Formula & System & Theory & Remark & Result \\
\hline
hydroxylated α-quartz SiO2(0001) (9.7 geminal silanols/nm²) & etch step (*O)2SiF2 + Cl2(g) → (*O)SiClF2 + *OCl (Cl2 breaking the Si-O back bond), in-plane cell area of 1.44 nm² & transition-state theory on HSE06-D3(BJ)//r2SCAN+rVV10 with a CCSD(T) cluster correction & r2SCAN+rVV10 missed its lab check on barriers; a lower path may exist & log10 of the rate of passage through the TS in s⁻¹ per free site from the gas-phase reactant at 1 Torr and 25 °C -51.1; log10 of the rate of passage through the TS in s⁻¹ per free site from the gas-phase reactant at 1 Torr and 250 °C -28.4; log10 of the rate of passage through the TS in s⁻¹ per free site from the gas-phase reactant at 1 Torr and 600 °C -16.2; log10(k/s⁻¹) for barrier crossing from the adsorbed state at 25 °C -46.2; log10(k/s⁻¹) for barrier crossing from the adsorbed state at 250 °C -21.6; log10(k/s⁻¹) for barrier crossing from the adsorbed state at 600 °C -8.4 \\
clean GaAs(001)-β2(2×4) & reaction GaCl3(g) → GaCl2* + Cl* (dissociative adsorption; GaCl2 goes to the Ga atom and Cl to the As atom) at a threefold atom at the trench's edge and the dimer atom that it bears (bare Ga and bare As), surface supercell of 2.55 nm² & transition-state theory on ωB97M-V//r2SCAN+rVV10 & r2SCAN+rVV10 missed its lab check on barriers; one fragment hasn't reached its own site & log rate (base 10, s⁻¹ per free site) with the gas at 1 Torr as the initial state, at 550 °C -0.6; log rate (base 10, s⁻¹ per free site) with the gas at 1 Torr as the initial state, at 700 °C -0.1; log10(k/s⁻¹) from the adsorbed state at 400 °C -1.6; log10(k/s⁻¹) from the adsorbed state at 550 °C 1.2; log10(k/s⁻¹) from the adsorbed state at 700 °C 3.0 \\
silicon (100) surface in the 2×1 reconstruction with one chlorine atom at each end of every dimer & etch step Cl2(g) → Cl (on the site's neighbour Si) + Cl (on the site's own Si), with the surface's Si-Si parted (the first reaction of Cl2 near the Si-O back bond of (*O)(*Si)(*SiCl)SiCl; O inserted in one of its back bonds), in-plane cell area of 1.18 nm² & transition-state theory on rev-vdW-DF2//r2SCAN+rVV10 & r2SCAN+rVV10 missed its lab check on barriers; another bond may react more easily & log10 of the rate of passage through the TS in s⁻¹ per free site from the gas-phase reactant at 1 Torr and 25 °C -2.4; log10 of the rate of passage through the TS in s⁻¹ per free site from the gas-phase reactant at 1 Torr and 250 °C -0.3; log10 of the rate of passage through the TS in s⁻¹ per free site from the gas-phase reactant at 1 Torr and 600 °C 1.0; log10(k/s⁻¹) for barrier crossing from the adsorbed state at 25 °C 4.2; log10(k/s⁻¹) for barrier crossing from the adsorbed state at 250 °C 7.5 \\
fluorine-passivated wurtzite ZnO(10-10) with 11.9 fluorine atoms per nm² & ligand transfer F* + SiCl2(CH3)2 → Cl* + SiFCl(CH3)2, which hands Cl to a top Zn atom (originally bonded to 4 F and 1 O), cell area 1.34 nm² & transition-state theory on rev-vdW-DF2//r2SCAN+rVV10 & r2SCAN+rVV10 missed its lab check on barriers; a higher saddle may lie on the way; the surface is metastable, as it has a lower form & lg(r/s⁻¹) per free surface site at 150 °C, starting from the gas at a pressure of 1 Torr -1.4; lg(r/s⁻¹) per free surface site at 250 °C, starting from the gas at a pressure of 1 Torr -1.1; lg(r/s⁻¹) per free surface site at 350 °C, starting from the gas at a pressure of 1 Torr -0.8; log10(k/s⁻¹) from the adsorbed state at 150 °C 5.4; log10(k/s⁻¹) from the adsorbed state at 250 °C 6.6; log10(k/s⁻¹) from the adsorbed state at 350 °C 7.5 \\
β-Si3N4(0001) surface with 6.0 NH2 and 6.0 NH groups per nm² & etch step (*N)2(*NH)Si(NH2) + H2O(g) → (*N)(*NH)Si(NH2)(OH) + *NH (H2O breaking the Si-N back bond (to *N)), cell area 1.50 nm² & transition-state theory on ωB97M-V//r2SCAN+rVV10 with a CCSD(T) cluster correction & r2SCAN+rVV10 missed its lab check on barriers; the saddle may be that of another motion & lg(r/s⁻¹) per free surface site at 25 °C, starting from the gas at a pressure of 1 Torr -33.4; lg(r/s⁻¹) per free surface site at 250 °C, starting from the gas at a pressure of 1 Torr -18.6; lg(r/s⁻¹) per free surface site at 600 °C, starting from the gas at a pressure of 1 Torr -10.6; log10(k/s⁻¹) from the adsorbed state at 25 °C -29.2; log10(k/s⁻¹) from the adsorbed state at 250 °C -11.8; log10(k/s⁻¹) from the adsorbed state at 600 °C -2.6 \\
Si0.5Ge0.5(100) (2×1) reconstruction with one Cl on each atom of the dimers & etch step (*Ge)2GeCl2 + Cl2(g) → (*Ge)GeCl3 + *GeCl (Cl2 breaking the Ge-Ge back bond; once the site has reacted with 1 Cl2), at a site where one Ge atom starts bonded to Cl at 2.14, Cl at 2.25, Ge at 2.43, Ge at 2.53 Å, 1.22 nm² cell & transition-state theory on ωB97M-V//r2SCAN+rVV10 & r2SCAN+rVV10 missed its lab check on barriers; a lower path may exist; includes the strain of a crowded layer; one random arrangement of the alloy & lg(r/s⁻¹) per free surface site at 25 °C, starting from the gas at a pressure of 1 Torr -3.3; lg(r/s⁻¹) per free surface site at 250 °C, starting from the gas at a pressure of 1 Torr -0.9; lg(r/s⁻¹) per free surface site at 600 °C, starting from the gas at a pressure of 1 Torr 0.6; log10(k/s⁻¹) from the adsorbed state at 25 °C 3.4; log10(k/s⁻¹) from the adsorbed state at 250 °C 6.9 \\
ZrO2(001) in the monoclinic phase, hydroxylated with 7.5 bridge-site OH per nm² & etch step *Zr + *OH + HF(g) → *Zr-F + H2O(g) (HF turning OH into H2O), cell area 1.07 nm² & transition-state theory on rev-vdW-DF2//r2SCAN+rVV10 & not checked against measurements; the products lie above the transition state & lg(r/s⁻¹) per free surface site at 600 °C, starting from the gas at a pressure of 1 Torr 4.5 \\
chlorinated α-Al2O3(0001), with 5.1 terminal Cl and 5.1 bridging OH per nm² & etch step *AlCl + *OH + HCl(g) → *AlCl-Cl + H2O(g) (HCl turning OH into H2O), cell area 1.37 nm² & transition-state theory on RPBE//r2SCAN+rVV10 & not checked against measurements & lg(r/s⁻¹) per free surface site at 25 °C, starting from the gas at a pressure of 1 Torr -27.9; lg(r/s⁻¹) per free surface site at 250 °C, starting from the gas at a pressure of 1 Torr -15.0; lg(r/s⁻¹) per free surface site at 600 °C, starting from the gas at a pressure of 1 Torr -8.1 \\
Cl-covered Ge(001)-2×1 & reaction SiCl2(g) + Cl* → SiCl3* (insertion in a surface bond) at a surface Ge atom, surface supercell of 2.56 nm² & transition-state theory on RPBE//r2SCAN+rVV10 & not checked against measurements & log rate (base 10, s⁻¹ per free site) with the gas at 1 Torr as the initial state, at 300 °C -5.3; log rate (base 10, s⁻¹ per free site) with the gas at 1 Torr as the initial state, at 400 °C -4.3; log rate (base 10, s⁻¹ per free site) with the gas at 1 Torr as the initial state, at 500 °C -3.6 \\
monoclinic HfO2(-111) with hydroxyl coverages of 2.3 OH/nm² (terminal) and 2.3 OH/nm² (bridging) & reaction O-MoO2Cl* + H2O → O-MoO2(OH)* + HCl (co-reactant's ligand exchange; following O-H* + MoO2Cl2 → O-MoO2Cl* + HCl; the grafted Mo is bonded to two O of the surface), surface supercell of 1.31 nm² & transition-state theory on HSE06-D3(BJ)//r2SCAN+rVV10 & r2SCAN+rVV10 missed its lab check on barriers; a higher saddle may lie on the way; the barrier may be largely the molecule's release from another site & log rate (base 10, s⁻¹ per free site) with the gas at 1 Torr as the initial state, at 400 °C -0.4; log10(k/s⁻¹) from the adsorbed state at 100 °C -9.1; log10(k/s⁻¹) from the adsorbed state at 200 °C -4.3; log10(k/s⁻¹) from the adsorbed state at 300 °C -1.2; log10(k/s⁻¹) from the adsorbed state at 400 °C 0.9 \\
bare (101) surface of anatase TiO2 & etch step CH2F2(g) → CH2F (on 1 O and 1 Ti) + F (on 1 Ti) (CH2F2 breaking its C-F bond), in-plane cell area of 1.16 nm² & transition-state theory on HSE06-D3(BJ)//r2SCAN+rVV10 & not checked against measurements & log10 of the rate of passage through the TS in s⁻¹ per free site from the gas-phase reactant at 1 Torr and 25 °C -15.9; log10 of the rate of passage through the TS in s⁻¹ per free site from the gas-phase reactant at 1 Torr and 250 °C -8.4; log10 of the rate of passage through the TS in s⁻¹ per free site from the gas-phase reactant at 1 Torr and 600 °C -4.2; log10(k/s⁻¹) for barrier crossing from the adsorbed state at 25 °C -13.2; log10(k/s⁻¹) for barrier crossing from the adsorbed state at 250 °C -2.5; log10(k/s⁻¹) for barrier crossing from the adsorbed state at 600 °C 3.3 \\
otherwise H-terminated GaN(0001) with one Si atom substituted at the nearest equivalent top-layer site not bonded to the reaction site & reaction NH3(g) + CH3* → NH2* + CH4(g) (exchange with a surface group; the molecule's H atom bonds to the surface group's C atom, and the rest of the molecule stays on the surface) at a surface Ga atom, H on 3 of every 4 surface atoms, including a neighbouring Ga, 1.05 nm² slab cell & transition-state theory on RPBE//r2SCAN+rVV10 & not checked against measurements & log rate (base 10, s⁻¹ per free site) with the gas at 1 Torr as the initial state, at 700 °C 0.2; log rate (base 10, s⁻¹ per free site) with the gas at 1 Torr as the initial state, at 900 °C 0.6; log rate (base 10, s⁻¹ per free site) with the gas at 1 Torr as the initial state, at 1100 °C 0.8; log10(k/s⁻¹) from the adsorbed state at 700 °C 5.8; log10(k/s⁻¹) from the adsorbed state at 900 °C 7.0; log10(k/s⁻¹) from the adsorbed state at 1100 °C 7.9 \\
clean monoclinic WO3(001) surface & etch step CH3Cl(g) → CH3 (on 1 O) + Cl (on 1 W) (CH3Cl breaking its C-Cl bond), cell area 1.08 nm² & transition-state theory on RPBE//r2SCAN+rVV10 & not checked against measurements & lg(r/s⁻¹) per free surface site at 25 °C, starting from the gas at a pressure of 1 Torr -35.9; lg(r/s⁻¹) per free surface site at 250 °C, starting from the gas at a pressure of 1 Torr -20.0; lg(r/s⁻¹) per free surface site at 600 °C, starting from the gas at a pressure of 1 Torr -11.3 \\
otherwise H-covered Si(001)-2×1 & reaction SiHCl3(g) → SiHCl2* + Cl* (dissociative adsorption; SiHCl2 goes to the Si atom and Cl to the Ga atom) at the two atoms of one dimer (bare Si and bare Ga), 2.36 nm² cell & transition-state theory on RPBE//r2SCAN+rVV10 & r2SCAN+rVV10 missed its lab check on barriers & log rate (base 10, s⁻¹ per free site) with the gas at 1 Torr as the initial state, at 400 °C -4.7; log rate (base 10, s⁻¹ per free site) with the gas at 1 Torr as the initial state, at 600 °C -3.2; log rate (base 10, s⁻¹ per free site) with the gas at 1 Torr as the initial state, at 800 °C -2.3; log rate (base 10, s⁻¹ per free site) with the gas at 1 Torr as the initial state, at 1000 °C -1.6 \\